Calculated properties

Ru2YSi2 in I4/mmm by DFT (r2SCAN) => atomic volume 16.6 Å3/atom
TaAlN2O in Cc, neutral Al vacancy (VAl), 40-atom host supercell by DFT (r2SCAN) => net magnetic moment of the simulation cell (spin only) 3 μB, max. atomic spin moment ms 0.607 μB
Al4FeHgS8 in F-43m, neutral Al vacancy (VAl), 28 atoms per supercell, pure elements as reference by DFT-PBEsol => energy of formation 5.02 eV
ZrTa2Si6 in C222 by DFT-PBE => elastic Debye temperature θD 555.0 K
CaPd5 in P6/mmm, Ti substituting for Ca, under +1.6% of biaxial strain in the (0001) plane, 1 in 6 by DFT-PBEsol => cell parameter a 5.341 Å, lattice constant c 4.316 Å, doped-site bond distance d_avg, averaged over the 18 nearest neighbours 3.282 Å, ΔV_atom/V_atom -0.497 %
AgIn5Li2 in I4/mmm by PET-OMat-S (machine-learned potential) => atomic volume 22.1 Å3/atom
1T-VS2 in P-3m1, Te substituting for S, 1 in 18 by r2SCAN+D3(BJ) => substitution energy E_sub 1.07 eV
alpha-Ti(0001) surface, t_film = 6.9 Å by DFT-PBEsol => density of states within about 0.2 eV of the Fermi energy 2.059 states/eV per atom
Au4Ag in C2/m, (001) surface, 6.1 Å film by PBE+D3 => density of states within about 0.2 eV of the Fermi energy 0.322 states/eV per atom
MgGaAlO4(11-20) surface in R3m, t_film = 4.8 Å by PET-OMAD-S (machine-learned potential) => specific surface energy 0.96 J/m2
TaCu3Se4 in P-43m, S dopant on a Se site (SSe), substituted fraction x = 1/16 by MACE-MPA-0 (machine-learned potential) => substitution energy E_sub -0.20 eV
TlSe(10-10) surface in P6_3/mmc, t_film = 17.9 Å by DFT-PBE => work function φ 4.82 eV
ordered Ta0.5Nb0.5C(11-20) surface in P-6m2, t_film = 5.5 Å by PET-OMAD-S (machine-learned potential) => specific surface energy 2.22 J/m2
BaK in Pm-3m by DFT (LDA) => density of states within about 0.4 eV of the Fermi energy 1.459 states/eV per atom, enthalpy of mixing ΔH_mix with respect to pure Im-3m potassium and Im-3m barium 164.6 meV atom⁻¹
TiGeSi(100) surface in Fdd2, t_film = 6.1 Å by DFT-PBEsol => work function φ 4.08 eV
Au2K2GeSe4(010) surface in Fddd, t_film = 14.0 Å by DFT (LDA) => calculated direct band gap 1.397 eV
SiC, 2D slab by PET-MAD-S 1.6 (machine-learned potential) => average in-plane Young's modulus Y2D 158.3 N/m
CaCuF4 in I4/mcm, neutral Ca-on-Cu antisite, 24-atom cell by DFT-PBE => net magnetic moment of the simulation cell (spin only) 3 μB, max. atomic spin moment ms 0.717 μB
ordered Ga0.5Al0.5N(100) surface in Pmn2_1, t_film = 7.9 Å by DFT-PBEsol => ionization potential 5.79 eV
ordered Mg0.5Cd0.5S0.5Te0.5(11-20) surface in R3m, t_film = 4.3 Å by DFT (r2SCAN) => ionization potential 6.26 eV
ordered CdSe0.25Te0.75(010) surface in Cm, t_film = 6.9 Å by r2SCAN+D3(BJ) (remark: doubtful: it includes the strain energy of another functional's geometry) => specific surface energy 0.36 J/m2
CrTaS4 in P-6m2, neutral S vacancy (next to 3 Ta), 24-atom cell, from the pure elements by PET-OMat-S (machine-learned potential) (remark: doubtful: it includes the strain energy of another functional's geometry) => energy of formation 2.35 eV
AlCl3 in C2/m, 2D slab, 4L by PBE+D3(BJ) => cleavage energy Ecl 0.19 J/m2
Hf2Si, (101)-oriented film, ≈10 Å thick, Si → Ga substitution at the outermost Si sites by DFT-PBE => density of states within about 0.2 eV of the Fermi energy 0.764 states/eV per atom
Pt4AlTlP3I3 in P3m1 by PET-OMAD-S (machine-learned potential) (remark: doubtful: the cell and its end members may not have kept one structure) => mixing energy relative to Pt4Tl2P3I3 and Pt4Al2P3I3 in the P3m1 structure 11.25 meV atom⁻¹
PbSiGe2 in P-4m2, Sb substituting for Si, 1 in 8 by DFT (LDA) => density of states within about 0.4 eV of the Fermi energy 0.179 states/eV per atom
CuPt-ordered In0.5Al0.5P(11-20) surface in R3m, t_film = 4.0 Å by HSE06@PBE => calculated bandgap energy 2.74 eV; vs lab value: In0.5Al0.5P (alloy, F-43m): smallest direct gap 2.61 eV (film, 6e+17 carriers per cm³, p-type cladding layer in laser structure, photoreflectance)
TiSiO4 in P2 by HSEsol => calculated bandgap energy 5.76 eV
ZnCuRh4O8 in F-43m by PW91 => density of states within about 0.4 eV of the Fermi energy 0.387 states/eV per atom
anatase HfO2 in I41/amd, (001) surface, 10.5 Å film by HSE06@PBE => calculated direct band gap 5.670 eV; vs lab value: bulk HfO2 (phase not stated): smallest direct gap 5.9 eV
Ni2LaP2(100) surface in I4/mmm, t_film = 8.0 Å by DFT-PBE => density of states within about 0.2 eV of the Fermi energy 0.708 states/eV per atom
ε-InSe in P-6m2, sheet, 2 layers by PBE+D3(BJ) => ionization potential 5.64 eV